Relaxed structures from a DFT study of the ligand transfer F* + BI3 → I* + BFI2, which hands I to a top Si atom (originally bonded to 3 O and 1 F) on α-cristobalite SiO2(101) with 4.9 F per nm²

They can include metastable forms and reference structures, such as a clean host or a free molecule. Learned potentials proposed many of the starting structures, and made any amorphous part.

A slab (BF8H8I3O56Si32), relaxed in r2SCAN+rVV10 with the first 40 atoms held:
108
Lattice="12.8567 0 0 -2.0524 12.6918 0 0 0 25" pbc="T T F"
H 7.08 2.814 6
H 3.353 5.987 6
H -0.375 9.16 6
H 8.755 12.333 6
H 1.73 0.184 6.474
H 10.859 3.357 6.474
H 7.132 6.53 6.474
H 3.405 9.703 6.474
O 5.86 1.102 7.332
O 2.133 4.275 7.332
O 11.262 7.448 7.332
O 7.535 10.621 7.332
Si 6.589 2.542 7.355
Si 2.862 5.715 7.355
Si -0.866 8.888 7.355
Si 8.264 12.061 7.355
Si 2.254 0.295 7.843
O 9.267 0.518 7.774
Si 11.383 3.467 7.843
O 5.539 3.691 7.774
Si 7.656 6.64 7.843
O 1.812 6.864 7.774
Si 3.929 9.813 7.843
O 10.941 10.037 7.774
O 0 2.816 7.898
O 9.129 5.989 7.898
O 5.402 9.162 7.898
O 1.675 12.335 7.898
Si 5.232 0.017 8.345
O 2.383 1.84 8.29
Si 1.505 3.19 8.345
O 11.512 5.013 8.29
Si 10.634 6.363 8.345
O 7.785 8.186 8.29
Si 6.907 9.536 8.345
O 4.058 11.358 8.29
O 7.806 2.577 8.414
O 4.078 5.75 8.414
O 0.351 8.923 8.414
O 9.481 12.096 8.414
Si 9.103 1.718 8.844
Si 5.378 4.892 8.847
Si 1.649 8.065 8.845
Si 10.778 11.237 8.845
O 10.407 2.673 8.866
O 6.68 5.848 8.864
O 2.953 9.02 8.865
O -0.774 12.192 8.865
O 5.26 0.643 9.834
O 1.531 3.817 9.835
O 10.668 7 9.83
O 6.936 10.165 9.834
O 8.897 1.122 10.328
O 5.19 4.298 10.334
O 1.445 7.473 10.331
O 10.574 10.644 10.33
Si 4.695 0.374 11.321
O 0.216 2.108 11.308
Si 0.966 3.54 11.319
O 9.347 5.284 11.28
Si 10.093 6.718 11.309
O 5.61 8.464 11.301
Si 6.366 9.892 11.318
O 1.894 11.633 11.319
O 3.652 1.536 11.721
O -0.077 4.703 11.726
O 9.049 7.876 11.717
O 5.332 11.061 11.724
Si 9.501 1.28 11.819
Si 5.778 4.464 11.834
Si 2.044 7.63 11.825
Si -1.685 10.797 11.825
O 10.967 0.613 11.899
O 7.249 3.807 11.939
O 3.511 6.969 11.909
O -0.215 10.137 11.904
O 9.655 2.837 12.221
O 5.916 6.021 12.234
O 2.187 9.183 12.243
O -1.54 12.351 12.24
Si 12.476 0.994 12.307
Si 8.771 4.177 12.299
Si 5.021 7.354 12.312
Si 1.294 10.518 12.314
O 5.903 0.41 12.39
O 2.169 3.569 12.391
O 11.294 6.744 12.386
O 7.572 9.916 12.39
O 8.509 0.521 12.834
Si 3.486 2.735 12.793
O 4.781 3.685 12.826
Si -0.249 5.906 12.788
O 1.043 6.863 12.829
Si 8.884 9.073 12.79
O 10.18 10.024 12.829
Si 5.162 12.259 12.794
F 12.522 1.57 13.769
F 8.886 4.766 13.754
F 5.084 7.95 13.764
F 1.337 11.087 13.778
F 3.299 2.128 14.226
F -0.446 5.32 14.228
F 8.687 8.469 14.222
F 4.962 11.664 14.228
I 2.83 5.567 15.616
I 6.435 5.001 15.978
B 4.443 4.509 16.507
I 4.051 2.968 17.898

A slab (BF8H8I3O56Si32), relaxed in r2SCAN+rVV10 with the first 40 atoms held:
108
Lattice="12.8567 0 0 -2.0524 12.6918 0 0 0 25" pbc="T T F"
H 7.08 2.814 6
H 3.353 5.987 6
H -0.375 9.16 6
H 8.755 12.333 6
H 1.73 0.184 6.474
H 10.859 3.357 6.474
H 7.132 6.53 6.474
H 3.405 9.703 6.474
O 5.86 1.102 7.332
O 2.133 4.275 7.332
O 11.262 7.448 7.332
O 7.535 10.621 7.332
Si 6.589 2.542 7.355
Si 2.862 5.715 7.355
Si -0.866 8.888 7.355
Si 8.264 12.061 7.355
Si 2.254 0.295 7.843
O 9.267 0.518 7.774
Si 11.383 3.467 7.843
O 5.539 3.691 7.774
Si 7.656 6.64 7.843
O 1.812 6.864 7.774
Si 3.929 9.813 7.843
O 10.941 10.037 7.774
O 0 2.816 7.898
O 9.129 5.989 7.898
O 5.402 9.162 7.898
O 1.675 12.335 7.898
Si 5.232 0.017 8.345
O 2.383 1.84 8.29
Si 1.505 3.19 8.345
O 11.512 5.013 8.29
Si 10.634 6.363 8.345
O 7.785 8.186 8.29
Si 6.907 9.536 8.345
O 4.058 11.358 8.29
O 7.806 2.577 8.414
O 4.078 5.75 8.414
O 0.351 8.923 8.414
O 9.481 12.096 8.414
Si 9.104 1.718 8.844
Si 5.378 4.892 8.847
Si 1.649 8.065 8.845
Si 10.778 11.238 8.845
O 10.407 2.673 8.866
O 6.68 5.848 8.864
O 2.953 9.02 8.865
O -0.774 12.192 8.866
O 5.26 0.643 9.834
O 1.531 3.816 9.835
O 10.667 7 9.83
O 6.935 10.165 9.834
O 8.898 1.122 10.328
O 5.19 4.297 10.333
O 1.446 7.474 10.332
O 10.573 10.643 10.329
Si 4.695 0.372 11.321
O 0.215 2.107 11.308
Si 0.965 3.538 11.32
O 9.347 5.282 11.277
Si 10.092 6.717 11.309
O 5.612 8.462 11.304
Si 6.366 9.89 11.319
O 1.896 11.63 11.315
O 3.65 1.532 11.723
O -0.077 4.702 11.726
O 9.047 7.874 11.718
O 5.332 11.059 11.726
Si 9.501 1.279 11.82
Si 5.778 4.462 11.833
Si 2.043 7.63 11.827
Si -1.684 10.795 11.823
O 10.967 0.611 11.9
O 7.249 3.805 11.937
O 3.511 6.969 11.911
O -0.214 10.136 11.9
O 9.655 2.836 12.22
O 5.915 6.019 12.234
O 2.187 9.183 12.246
O -1.54 12.349 12.24
Si 12.476 0.992 12.308
Si 8.771 4.175 12.297
Si 5.022 7.352 12.314
Si 1.294 10.518 12.312
O 5.903 0.408 12.389
O 2.169 3.567 12.391
O 11.292 6.742 12.385
O 7.574 9.917 12.389
O 8.509 0.52 12.833
Si 3.486 2.732 12.793
O 4.781 3.681 12.824
Si -0.25 5.905 12.788
O 1.041 6.863 12.828
Si 8.884 9.072 12.79
O 10.182 10.02 12.828
Si 5.162 12.258 12.795
F 12.522 1.567 13.77
F 8.886 4.767 13.752
F 5.087 7.946 13.767
F 1.334 11.092 13.775
F 3.3 2.128 14.228
F -0.448 5.32 14.228
F 8.687 8.471 14.223
F 4.962 11.664 14.23
I 2.829 5.561 15.612
I 6.429 4.949 15.975
B 4.431 4.498 16.517
I 4.021 2.987 17.936

A slab (BF8H8I3O56Si32), relaxed in r2SCAN+rVV10 with the first 40 atoms held:
108
Lattice="12.8567 0 0 -2.0524 12.6918 0 0 0 25" pbc="T T F"
H 7.08 2.814 6
H 3.353 5.987 6
H -0.375 9.16 6
H 8.755 12.333 6
H 1.73 0.184 6.474
H 10.859 3.357 6.474
H 7.132 6.53 6.474
H 3.405 9.703 6.474
O 5.86 1.102 7.332
O 2.133 4.275 7.332
O 11.262 7.448 7.332
O 7.535 10.621 7.332
Si 6.589 2.542 7.355
Si 2.862 5.715 7.355
Si -0.866 8.888 7.355
Si 8.264 12.061 7.355
Si 2.254 0.295 7.843
O 9.267 0.518 7.774
Si 11.383 3.467 7.843
O 5.539 3.691 7.774
Si 7.656 6.64 7.843
O 1.812 6.864 7.774
Si 3.929 9.813 7.843
O 10.941 10.037 7.774
O 0 2.816 7.898
O 9.129 5.989 7.898
O 5.402 9.162 7.898
O 1.675 12.335 7.898
Si 5.232 0.017 8.345
O 2.383 1.84 8.29
Si 1.505 3.19 8.345
O 11.512 5.013 8.29
Si 10.634 6.363 8.345
O 7.785 8.186 8.29
Si 6.907 9.536 8.345
O 4.058 11.358 8.29
O 7.806 2.577 8.414
O 4.078 5.75 8.414
O 0.351 8.923 8.414
O 9.481 12.096 8.414
Si 9.103 1.718 8.844
Si 5.378 4.892 8.848
Si 1.649 8.065 8.845
Si 10.778 11.238 8.845
O 10.407 2.673 8.866
O 6.68 5.848 8.864
O 2.953 9.02 8.865
O -0.774 12.192 8.865
O 5.26 0.643 9.834
O 1.531 3.818 9.834
O 10.666 7 9.829
O 6.935 10.165 9.834
O 8.898 1.12 10.327
O 5.192 4.3 10.336
O 1.445 7.473 10.331
O 10.573 10.645 10.33
Si 4.692 0.375 11.32
O 0.207 2.113 11.305
Si 0.961 3.543 11.318
O 9.341 5.29 11.28
Si 10.09 6.722 11.309
O 5.608 8.466 11.304
Si 6.363 9.894 11.318
O 1.89 11.635 11.315
O 3.649 1.537 11.72
O -0.078 4.709 11.721
O 9.049 7.884 11.716
O 5.33 11.065 11.721
Si 9.499 1.282 11.819
Si 5.775 4.466 11.838
Si 2.041 7.633 11.827
Si -1.687 10.802 11.825
O 10.964 0.613 11.903
O 7.247 3.81 11.946
O 3.508 6.973 11.913
O -0.219 10.14 11.907
O 9.654 2.84 12.214
O 5.911 6.023 12.239
O 2.184 9.187 12.24
O -1.54 12.357 12.237
Si 12.474 0.998 12.307
Si 8.771 4.18 12.299
Si 5.019 7.357 12.317
Si 1.291 10.521 12.313
O 5.899 0.409 12.391
O 2.165 3.569 12.39
O 11.291 6.747 12.385
O 7.569 9.921 12.391
O 8.505 0.525 12.833
Si 3.481 2.735 12.791
O 4.776 3.684 12.825
Si -0.252 5.909 12.787
O 1.039 6.868 12.83
Si 8.881 9.079 12.79
O 10.175 10.033 12.831
Si 5.16 12.261 12.794
F 12.523 1.575 13.768
F 8.896 4.765 13.755
F 5.085 7.955 13.768
F 1.337 11.092 13.777
F 3.292 2.127 14.224
F -0.45 5.319 14.225
F 8.685 8.473 14.222
F 4.962 11.662 14.227
I 2.851 5.576 15.598
I 6.445 4.948 15.98
B 4.443 4.498 16.506
I 4.017 2.975 17.907

A slab (F7H8IO56Si32), relaxed in r2SCAN+rVV10 with the first 40 atoms held:
104
Lattice="12.8567 0 0 -2.0524 12.6918 0 0 0 25" pbc="T T F"
H 7.08 2.814 6
H 3.353 5.987 6
H -0.375 9.16 6
H 8.755 12.333 6
H 1.73 0.184 6.474
H 10.859 3.357 6.474
H 7.132 6.53 6.474
H 3.405 9.703 6.474
O 5.86 1.102 7.332
O 2.133 4.275 7.332
O 11.262 7.448 7.332
O 7.535 10.621 7.332
Si 6.589 2.542 7.355
Si 2.862 5.715 7.355
Si -0.866 8.888 7.355
Si 8.264 12.061 7.355
Si 2.254 0.295 7.843
O 9.267 0.518 7.774
Si 11.383 3.467 7.843
O 5.539 3.691 7.774
Si 7.656 6.64 7.843
O 1.812 6.864 7.774
Si 3.929 9.813 7.843
O 10.941 10.037 7.774
O 0 2.816 7.898
O 9.129 5.989 7.898
O 5.402 9.162 7.898
O 1.675 12.335 7.898
Si 5.232 0.017 8.345
O 2.383 1.84 8.29
Si 1.505 3.19 8.345
O 11.512 5.013 8.29
Si 10.634 6.363 8.345
O 7.785 8.186 8.29
Si 6.907 9.536 8.345
O 4.058 11.358 8.29
O 7.806 2.577 8.414
O 4.078 5.75 8.414
O 0.351 8.923 8.414
O 9.481 12.096 8.414
Si 9.103 1.719 8.845
Si 5.376 4.891 8.846
Si 1.649 8.064 8.845
Si 10.779 11.238 8.846
O 10.408 2.673 8.866
O 6.68 5.847 8.865
O 2.952 9.02 8.865
O -0.774 12.193 8.865
O 5.261 0.641 9.834
O 1.533 3.819 9.832
O 10.668 6.995 9.832
O 6.939 10.169 9.832
O 8.897 1.127 10.33
O 5.179 4.298 10.332
O 1.45 7.465 10.328
O 10.58 10.648 10.333
Si 4.717 0.393 11.332
Si 1 3.553 11.331
O 9.378 5.281 11.314
Si 10.116 6.718 11.322
O 5.636 8.465 11.313
Si 6.385 9.897 11.322
O 0.269 2.113 11.35
O 1.91 11.657 11.362
O 3.689 1.573 11.722
O -0.051 4.707 11.74
O 9.069 7.873 11.733
O 5.344 11.056 11.736
Si 9.522 1.279 11.814
Si 5.795 4.459 11.819
Si 2.064 7.627 11.816
Si -1.666 10.798 11.824
O 10.995 0.623 11.858
O 7.264 3.794 11.884
O 3.533 6.963 11.888
O -0.194 10.139 11.888
O 9.665 2.832 12.234
O 5.944 6.016 12.222
O 2.214 9.184 12.215
Si 12.494 0.993 12.316
Si 8.772 4.166 12.304
Si 5.041 7.343 12.302
Si 1.312 10.511 12.32
O -1.524 12.349 12.251
O 5.943 0.434 12.379
O 2.227 3.619 12.377
O 11.33 6.758 12.385
O 7.6 9.928 12.383
O 8.55 0.502 12.835
Si 3.513 2.748 12.829
O 4.816 3.702 12.847
Si -0.218 5.915 12.798
O 1.078 6.865 12.835
Si 8.905 9.079 12.795
O 10.207 10.021 12.833
Si 5.186 12.265 12.795
F 12.481 1.545 13.788
F 8.81 4.733 13.77
F 5.079 7.905 13.77
F 1.34 11.025 13.804
F -0.422 5.33 14.237
F 8.695 8.492 14.232
F 4.967 11.682 14.233
I 3.181 1.83 15.024
